Simulation summary

Q: What does HSE06 give for the (11-20) surface of LiSrP (P-6m2) (10.6 Å film)?
A: The calculated smallest direct gap is 0.983 eV.

Q: What does HSE06 give for the (110) surface of BiNbO4 (Cmc21) (7.6 Å film) (remark: doubtful)?
A: The surface energy is 0.39 J/m².

Q: What does optB88-vdW give for a neutral Sc monovacancy (VSc) (next to 3 Au, 4 Ga and 1 Zn) in rhombohedral Ga2ZnAuSc4 (R-3m) (32-atom cell, from the pure elements) (remark: doubtful: it includes the strain energy of another functional's geometry)?
A: The formation energy is 1.75 eV.

Q: What does PBEsol give for 6H-barium ruthenate?
A: The density of states within about 0.4 eV of the Fermi level is 0.647 states/eV per atom.

Q: What does HSE06 give for a neutral C vacancy (site 1 of 3) in a sheet of CuB2C8N8 (19-atom cell)?
A: The calculated widest gap near the Fermi level is 4.247 eV, the calculated gap between filled and empty levels is 4.247 eV, the net spin moment of the cell is 3 μB and the largest spin moment on one atom is 1.162 μB.

Task: estimate the HISS result for the (110) surface of Fe3Co2Ni (P4mm) (6.9 Å film) (remark: doubtful: it includes the strain energy of another functional's geometry).
Answer: surface energy 1.36 J/m²

Q: What does optPBE-vdW give for substitutional Cl on the S site (Cl_S) (site 2 of 3) in hexagonal VMo3S6Se2 (P-6m2) (1 in 18) (remark: doubtful: it includes the strain energy of another functional's geometry)?
A: The substitution energy is 1.05 eV.

Task: estimate the HSE06 result for a neutral In interstitial in Hf6PtIn2 (P-62m) (27-atom cell).
Answer: density of states within about 0.4 eV of the Fermi level 0.585 states/eV per atom

Task: estimate the PET-OMat-S (machine-learned potential) result for monoclinic Cu3Pd8 (C2/m) (remark: without LO-TO splitting).
Answer: highest zone-center phonon frequency 214 cm⁻¹

Q: What does SevenNet-l3i5 (machine-learned potential) give for a neutral F vacancy in RuGaF6 (R-3) (32-atom cell, from the pure elements)?
A: The formation energy is 4.12 eV.

Task: estimate the r2SCAN result for triclinic RuVO3 (P-1).
Answer: lattice constant a 4.994 Å, lattice constant b 5.028 Å, lattice constant c 5.343 Å, density 6.553 g/cm³, mean distance to the nearest neighbour 1.973 Å and shortest distance between two atoms 1.949 Å

Task: estimate the r2SCAN result for orthorhombic CaGe2O5 (Pbam).
Answer: formation energy -2.29 eV per atom

Task: estimate the vdW-DF3-opt1 result for a (001)-oriented surface of monoclinic Sn3AsTe2 (C2/m) (13.1 Å film) (remark: doubtful: it includes the strain energy of another functional's geometry).
Answer: surface energy 0.36 J/m²

Q: What does HSE06 give for monoclinic In5NP2As2 (Cm)?
A: The calculated gap between filled and empty levels is 0.124 eV.

Task: estimate the optPBE-vdW result for a neutral Si antisite on the Se site (SiSe) in a sheet of Si2Se (24-atom cell, Se-rich) (remark: doubtful: it includes the strain energy of another functional's geometry).
Answer: formation energy 2.05 eV

Task: estimate the EV93 result for the (001) surface of BiGaO3 (Pcca) (19.8 Å film).
Answer: electron affinity 1.94 eV

Task: estimate the HSE06 result for tetragonal GaCuBe2S4 (I-42m).
Answer: volume 16.5 Å³ per atom

Task: estimate the MS1 result for the (010) surface of HfTiNi2 (P21/m) (7.9 Å film).
Answer: density of states within about 0.2 eV of the Fermi level 0.846 states/eV per atom

Task: estimate the HSE12 result for a (110)-oriented surface of tetragonal Al3ZnNi4 (P4/mmm) (8.1 Å film) (remark: doubtful: it includes the strain energy of another functional's geometry).
Answer: surface energy 1.74 J/m²

Q: What does rVV10 give for a sheet of GeSbTe3 (P21/m) (2 layers)?
A: The cleavage energy is 0.52 J/m².

Task: estimate the HSE06 result for the (110) surface of Pd5Au4Bi (P4/mmm) (9.5 Å film) (remark: doubtful).
Answer: work function 4.93 eV

Q: What does LDA give for Br substituting for S (site 3 of 3) in Ag2PbGeS4 (Ama2) (12.5% Br)?
A: The net spin moment of the cell is 0.990 μB and the largest spin moment on one atom is 0.144 μB.

Q: What does r2SCAN give for the (100) surface of CuCd2InS4 (I-42m) (14.1 Å film)?
A: The ionization potential is 5.06 eV.

Q: What does PET-OMAD-S (machine-learned potential) give for orthorhombic AgAu4Pt (Cmc21)?
A: The shear modulus (Hill average) is 33.34 GPa, the Young's modulus (Hill average) is 93.86 GPa, the Poisson's ratio (Hill average) is 0.408, the longitudinal speed of sound in a polycrystal is 3.418 km/s, the transverse speed of sound in a polycrystal is 1.350 km/s and the elastic Debye temperature is 178.9 K.

Q: What does HSEsol+SOC give for the (010) surface of RhBi2 (P21/c) (13.6 Å film)?
A: The calculated band gap is 0.00 eV.
As measured, bulk RhBi2 (phase not stated) has a band gap of 0 eV (a metal, no gap).

Task: estimate the HSE06 result for a neutral Au monovacancy (VAu) in hexagonal Au4SrBa (P6/mmm) (24-atom cell).
Answer: density of states within about 0.4 eV of the Fermi level 0.287 states/eV per atom

Task: estimate the HSE06 result for substitutional Si on the P site (SiP) in monoclinic cobalt phosphoselenide (P21/c) (1 in 8) (remark: doubtful: it includes the strain energy of another functional's geometry).
Answer: substitution energy 0.92 eV

Task: estimate the BEEF-vdW result for substitutional Pt on the Pd site (PtPd) (next to 8 Pd, 1 Ru and 5 Ti) in tetragonal Pd4RuTi3 (P4/mmm) (1 in 16).
Answer: density of states within about 0.4 eV of the Fermi level 0.584 states/eV per atom

Q: What does BLYP give for substitutional Au on the Li site (AuLi) in rhombohedral FeLa2LiO6 (R-3) (1 in 4) (remark: not the ground state; doubtful)?
A: The calculated widest gap near the Fermi level is 0.362 eV.

Task: estimate the HSE06 result for substitutional Cl on the O site (ClO) (site 3 of 4) in monoclinic Bi2GeO5 (Cm) (1 in 20).
Answer: calculated widest gap near the Fermi level 2.797 eV and calculated gap between filled and empty levels 0.000 eV
In experiments on Bi2GeO5 (orthorhombic, Cmc21), the optical gap is 3.35 eV (powder, nanostructure, from absorption edge near 370 nm, nanosheet microflowers, UV-vis diffuse reflectance).

Q: What does PBEsol give for a (101)-oriented surface of tetragonal Bi2RhCa (P4/nmm) (8.2 Å film)?
A: The work function is 4.03 eV.

Q: What does r²SCAN+SOC give for a neutral Ga monovacancy (VGa) (12-fold site) in triclinic Ga11PdCa (P-1) (26-atom cell)?
A: The density of states within about 0.4 eV of the Fermi level is 0.334 states/eV per atom.